DFT results

r2SCAN run on Sc2O3(0001) surface (space group R-3c), d_slab = 7.2 Å finished: ionization potential = 8.7 eV